Computed values

At the PBEsol+D3 level, the gallium aluminum nitride GaAl$_2$N$_3$ in P3m1 (under +4.5% shear between [11-20] and [1-100]) shows an average electron effective mass of 0.37 m₀.